Calculated properties

WC predicts that the Ti2TaMo3 (010) surface [Cmmm] (9.2 Å film) has a density of states within about 0.2 eV of the Fermi energy of 1.046 states/eV per atom.
DFT-PBEsol gives the W3GeSi5 (010) surface [Fmm2] (6.8 Å film) a density of states within about 0.2 eV of the Fermi energy of 0.692 states/eV per atom.
optB88-vdW gives the (001) surface of ScB12 [Fm-3m] (11.1 Å film) a density of states within about 0.2 eV of the Fermi energy of 0.160 states/eV per atom.
DFT-PBEsol gives the fluorite-type cobalt disilicide (110) surface (3.8 Å film) a density of states within about 0.2 eV of the Fermi energy of 0.633 states/eV per atom.
DFT-r2SCAN gives a (0001) thin film of Pb3Sn (about 11 Å thick, with In for the outermost Pb) (remark: doubtful) a density of states within about 0.2 eV of the Fermi energy of 0.421 states/eV per atom.
rev-vdW-DF2 predicts that NbSnS4 [P2/m] has a density of states within about 0.2 eV of the Fermi energy of 0.448 states/eV per atom.
DFT-PBE predicts that the (110) surface of CsRb [Pm-3m] (8.1 Å film) has a density of states within about 0.2 eV of the Fermi energy of 1.088 states/eV per atom.
DFT (LDA) predicts that the VNbN2 (110) surface [Cmc2_1] (3.9 Å film) has a density of states within about 0.2 eV of the Fermi energy of 0.902 states/eV per atom.
DFT-PBE gives the Hf3Zr (11-20) surface [P-6m2] (9.6 Å film) (remark: doubtful) a density of states within about 0.2 eV of the Fermi energy of 0.778 states/eV per atom.
DFT-PBEsol predicts that the Ti2CN (010) surface [C2/m] (7.5 Å film) has a density of states within about 0.2 eV of the Fermi energy of 0.364 states/eV per atom.
r2SCAN+rVV10 predicts that the D019 MoCo3 (10-10) surface [P6_3/mmc] (13.3 Å film) (remark: doubtful) has a density of states within about 0.2 eV of the Fermi energy of 0.818 states/eV per atom, a spin polarization near the Fermi level of -9.77 % and a maximum site-projected spin moment of 1.812 μ_B.
RPBE gives the (11-20) facet of Ga2Te3 (gallium(III) telluride) [R-3m] (6.1 Å film) a density of states within about 0.2 eV of the Fermi energy of 0.426 states/eV per atom.